Computed values

At the r2SCAN+rVV10 level, orthorhombic (ClO₂)GeF₅ [C222₁, No. 20] shows a field gradient Vzz (Ge) of -10.9 ×10²¹ V/m², a field gradient's asymmetry (Ge) of 0.22, a quadrupole coupling size (Ge) of 51.8 MHz and a highest NQR line (Ge) of 8.60 MHz.

According to DFT-r2SCAN, Sc6RuSb2 [P-62m] has a reflectance (450 nm) of 44 %, a reflectance (550 nm) of 36 %, a reflectance (633 nm) of 39 % and a reflectance (650 nm) of 41 %.

At the DFT-r2SCAN level, V5P3N [P63/mcm] shows a mean Bader basin volume (V) of 8.9 Å³, a mean Bader basin volume (P) of 16.4 Å³ and a mean Bader basin volume (N) of 8.9 Å³.

According to r2SCAN+rVV10, monoclinic K₂C₄O₂S₂·2H₂O [P2₁/c, No. 14] has an energy above hull of 180 meV/atom, a cohesive energy of 4.56 eV/atom and a density of 1.92 g/cm³.

According to r2SCAN+rVV10, the 121Sb Mössbauer spectrum of Rb2Na2BaSb2 [R-3m] has an isomer shift against InSb (Sb) of 1.22 mm/s, a quadrupole coupling (Sb) of -0.15 mm/s, a field gradient Vzz (Sb) of 0.34 ×10²¹ V/m² and a field gradient's asymmetry (Sb) of 0.00.

At the r2SCAN+rVV10 level, rhombohedral Y₈AsP₃Te₄ [R-3m, No. 166] shows an absorption of a small sphere in water (400 to 700 nm) of 11 μm²/μm³ and an absorption of a small sphere in water (700 to 1350 nm) of 14 μm²/μm³.

At the r2SCAN+U level, CrTiO3(OH) [Pmc21] shows a magnetic moment of 0.00 μB/atom.

At the r2SCAN shifted to the HSE06 gap level, hexagonal LuNbN₂ [P6₃/mmc, No. 194] shows a calculated onset above band gap of 0.07 eV, an onset of direct absorption at 10 per μm of 1.97 eV, a direct absorption at 589 nm of 24 per μm and an efficiency of an ideal solar cell 0.5 μm thick by direct absorption of 21.2 %.

At the DFT-r2SCAN level, orthorhombic SrAg₂InGe [Imm2, No. 44] shows a field gradient Vzz (Sr) of 2.83 ×10²¹ V/m², a field gradient's asymmetry (Sr) of 0.65, a quadrupole coupling size (Sr) of 20.9 MHz, a highest NQR line (Sr) of 3.36 MHz, a field gradient Vzz (In) of -4.86 ×10²¹ V/m² and a field gradient's asymmetry (In) of 0.53.

According to DFT-r2SCAN, rhombohedral Sc₄Co₂NiGa [R-3m, No. 166] has a field gradient Vzz (Co) of -0.21 ×10²¹ V/m², a field gradient's asymmetry (Co) of 0.00, a quadrupole coupling size (Co) of 2.15 MHz, a highest NQR line (Co) of 0.462 MHz, a field gradient Vzz (Ni) of 0.62 ×10²¹ V/m² and a field gradient's asymmetry (Ni) of 0.00.

At the DFT-r2SCAN level, monoclinic strontium scandate [C2/c, No. 15] shows an elastic constant (C11) of 267 GPa, an elastic constant (C12) of 108 GPa, an elastic constant (C13) of 77.0 GPa, an elastic constant (C22) of 217 GPa, an elastic constant (C23) of 63.9 GPa and an elastic constant (C33) of 242 GPa.

At the r2SCAN shifted to the HSE06 gap with spin–orbit coupling level, tetragonal Rb₂HgI₂F₂ [I4/mmm, No. 139] shows an onset of direct absorption at 1 per μm of 3.21 eV, a calculated onset above band gap of 0.35 eV, an onset of direct absorption at 10 per μm of 3.97 eV, a direct absorption at 589 nm of 0.00 per μm and an efficiency of an ideal solar cell 0.5 μm thick by direct absorption of 3.4 %.